First-principles data

| Compound | Space group | Method | Remark | Result |
|---|---|---|---|---|
| Au2 Ca5 Pd2 | Cmce, No. 64 | r²SCAN | - | Ca 3d projected DOS at the Fermi level (states/eV per Ca atom) 0.45; Pd 4d projected DOS at the Fermi level (states/eV per Pd atom) 0.098; Au 5d projected DOS at the Fermi level (states/eV per Au atom) 0.028 |
| F1 Lu1 O3 Se1 | P2$_{1}$/c, No. 14 | r²SCAN | - | O 2p PDOS per atom integrated over occupied states 4.9; DOS-weighted average of E − E$_{VBM}$ over occupied O 2p states -2.67 eV; F 2p PDOS per atom integrated over occupied states 5.6; DOS-weighted average of E − E$_{VBM}$ over occupied F 2p states -3.54 eV |
| Ba1 F12 Sb2 | P-1, No. 2 | GW (G₀W₀@r2SCAN) | - | theoretical minimum direct energy gap 9.89 eV; QP weight at the VBM 0.80; renormalisation factor Z at the conduction-band minimum 0.87; theoretical E$_{g}$ (with SOC) 9.89 eV; theoretical lowest direct energy gap with spin–orbit effects 9.89 eV |
| B1 Ni6 Si1 Y2 | R-3m, No. 166 | r²SCAN | - | Y 4d projected DOS at the Fermi level (states/eV per Y atom) 0.48; Ni 3d projected DOS at the Fermi level (states/eV per Ni atom) 0.74; Si 3p projected DOS at the Fermi level (states/eV per Si atom) 0.79; B 2p projected DOS at the Fermi level (states/eV per B atom) 0.19 |
| Ba1 Mn1 S3 | Pnma, No. 62 | r²SCAN | - | Ba 5p PDOS per atom integrated over occupied states 6.0; DOS-weighted average of E − E$_{VBM}$ over occupied Ba 5p states -12.60 eV; Mn 3d PDOS per atom integrated over occupied states 5.3; DOS-weighted average of E − E$_{VBM}$ over occupied Mn 3d states -3.43 eV; S 3p PDOS per atom integrated over occupied states 4.9; DOS-weighted average of E − E$_{VBM}$ over occupied S 3p states -2.55 eV |
| Cu1 Pd1 S4 Sn1 | Imma, No. 74 | r²SCAN | metallic, and in good metals electrons carry most of the heat | B/G 2.65; speed of longitudinal sound waves 5.10 km/s; transverse speed of sound 2.56 km/s; average acoustic velocity 2.87 km/s; Θ$_{D}$ 319 K; minimum lattice thermal conductivity 0.79 W/m-K |
| Al3 Co1 Zr2 | R-3m, No. 166 | r²SCAN | - | ε$_{2}$^inter(3 eV) 14; ε$_{2}$^inter(5 eV) 10 |
| Au3 Ni3 Te8 | R-3m, No. 166 | r2SCAN+rVV10 | - | theoretical E$_{g}$ (with SOC) 0.00 eV |